First-principles data

r²SCAN predicts that ordered LiMgAs$_{0.5}$P$_{0.5}$ (P$\bar{4}$m2) (superlattice, 1/1 stacking) has a mean lattice thermal conductivity at 300 K of 7.816 W/(m K), a lattice thermal conductivity across the c axis at 300 K of 8.063 W/(m K), a lattice thermal conductivity along the c axis at 300 K of 7.323 W/(m K) and a mean lattice thermal conductivity at 300 K with a single isotope of each element of 7.998 W/(m K).

r²SCAN gives ordered HgSn$_{0.5}$Si$_{0.5}$As$_2$ (I$\bar{4}$) ((001)-plane biaxial strain: +1%) an energy relative to the unstrained cell of 1.214 meV/atom and a mean in-plane stress, positive in tension of 0.728 GPa.

r²SCAN predicts that ordered Mg$_{0.125}$Zn$_{0.875}$S (P3m1) has a mean electronic relative permittivity of 5.157, a long-wavelength refractive index (mean over directions) of 2.271 and a birefringence (extraordinary less ordinary index) of 0.020.

r²SCAN gives NbRu$_2$Fe intermetallic (I4/mmm) a lattice constant a of 4.351 Å, a lattice constant c of 6.151 Å, a density of 10.01 g/cm³, a mean distance to the nearest neighbour of 2.664 Å and a mean distance from Fe to its 8 nearest neighbours of 2.664 Å.